DFT results

GaIn3As3P (strain: +0.5%) | VASP (HSE06, coarse mesh) | direct hole Auger coefficient Cp (log10) -28.22 cm⁶/s | height of the lowest X or L conduction-band minimum 0.532 eV
AlGaIn2Sb4 at −2% strain | golden rule with model ε(q) on k·p from HSE with spin-orbit coupling, exact exchange interpolated by composition | direct hole Auger coefficient Cp (log10) -29.65 cm⁶/s
InAs at +1.3% strain | golden rule with model ε(q) on k·p from HSE with spin-orbit coupling, exact exchange interpolated by composition | direct hole Auger coefficient Cp (log10) -26.51 cm⁶/s
InSb at −0.3% strain | golden rule with model ε(q) on k·p from HSE with spin-orbit coupling, exact exchange interpolated by composition | direct hole Auger coefficient Cp (log10) -26.20 cm⁶/s